DFT results

According to HSE, AlB2O6Y (Ibam) has a calculated least direct gap of 6.55 eV.
At the r²SCAN level, the (101) surface of AgCuCdSiSe4 (I-4) shows a surface energy of 0.36 J/m².